First-principles data

SrTcO<sub>3</sub> (space group Pm-3m, No. 221), double counting: following, bands: pbesol, kelvin: 600 by PBEsol+DMFT at 600 K → share of the density of states projected onto magnetic ions at the poorer gap edge in dynamical mean-field theory (0 if there is no gap or a wide band sets it) 70 %
LaCo<sub>4</sub>Ge<sub>6</sub> (space group I-42m, No. 121) by PBEsol+DMFT at 600 K with a fixed double counting → share of the density of states projected onto magnetic ions at the poorer gap edge in dynamical mean-field theory (0 if there is no gap or a wide band sets it) 0.00 %